| compound | system | method | remark | initial-state Ga 1s core-level binding energy shift relative to the Ga average in the defect-free film [eV] | Ga 1s binding energy shift without final-state effects, relative to the same atom in the absence of the defect [eV] |
|---|---|---|---|---|---|
| amorphous-phase InGaZnO₄ | Ga atom (bonded to 4 O; 2.70 Å from the defect) at interstitial H (charge -1; as a hydroxyl; nearest metals Zn at 2.3 Å, Zn at 2.5 Å, Ga at 2.6 Å, Zn at 2.6 Å and Ga at 2.7 Å) | DFT-r2SCAN | not checked against measurements; a learned potential made the glass; metals trap two of the electrons, and in HSE06 such forms are almost never as stable as charge +1; without the cell's charged background, about 0.2 eV higher per unit of positive charge; with the core hole its sign may differ | 0.31 | 0.16 |